Q: What does DFT-r2SCAN give for NaNi28Zn22Ga5 (space group C2/m)?
A: The mass per unit volume is 8.73 g cm⁻³, the decomposition energy (negative if stable) is 32 meV/atom, the atomization energy per atom is 3.43 eV per atom and the N(EF) is 0.30 per eV per atom.